alpha-quartz silicon(IV) oxide, (Ge$_\text{Si}$–N$_\text{O}$) defect complex, charge state -1
functional: DFT-r2SCAN
atoms-in-molecules (AIM) charge of one oxygen atom 3.8 Å from the defect's center: -1.63 e

bare (0001) surface of α-Al$_2$O$_3$, surface O atom (bonded to H and 3 Al; donating an H bond to O; 0.1 Å below the adsorbate-free surface's top heavy atom) beside reacted acetic acid (split into C2H3O2 (on Al) and H (on O)), adsorbed at a surface density of 0.73 × 10¹⁴ per cm²
functional: r²SCAN on r²SCAN+rVV10 geometries
remark: other products may be lower
Bader effective charge of oxygen in the ground state: -1.60 e
Bader charge of O with the core hole (hole charge included): -0.94 e

HfO$_2$($\bar{1}$11) (monoclinic, hydroxylated, 2.3 terminal OH nm⁻² + 2.3 bridging OH nm⁻²), O atom (in C5MoO5; bonded to C, and to Hf of the surface; one of 2 alike) of the adsorbed product of the step Mo(CO)6 → Mo(CO)5* + CO, adsorbed at a surface density of 0.76 × 10¹⁴ per cm²
functional: r²SCAN on r²SCAN+rVV10 geometries
remark: the product may have lower forms
Bader effective charge of oxygen in the ground state: -1.22 e
Bader charge of O with the core hole (hole charge included): -0.74 e
increase in the adsorbate's Bader electron population with the core hole (an overestimate of the charge transfer): 0.15